First-principles data

Task: estimate the TASK result for V_O near the a-Al2O3/a-InGa3Zn2O8 interface (1.1 Å from interface 1 on the amorphous InGa3Zn2O8 side) (remark: one site in one model; shallow levels aren't counted; a lower structure may be missing).
Answer: lowest-formation-energy charge state across the whole amorphous InGa3Zn2O8 band gap 2 e

Q: What does r²SCAN give for V_O near the a-HfO2/a-InGa3Zn2O8 interface (interface 1, depth 1.0 Å into a-HfO2, 3 hafnium neighbors) (remark: one site in one model; shallow levels aren't counted; includes a wider rearrangement of the stack; a lower structure may be missing)?
A: The lowest-formation-energy charge state across the whole amorphous InGa3Zn2O8 band gap is 2 e.